Crystal & Symmetry & Case & Theory & Remark & Result \\
\hline
Si2N2O & Cmc21 & Ru migration by the interstitial mechanism, path: the lowest for long-range travel along one line, charge +1 & HSE & a rival form or path lies close; not checked against measurements & migration volume (positive if pressure raises the barrier) 6.0 Å3 \\
gas-phase reaction HfI(OMe)3 → Hf(OMe)3 + I & - & - & ωB97M(2)//PBE0-D3(BJ) & not checked against measurements & bond-breaking enthalpy at 298 K 377.4 kJ/mol \\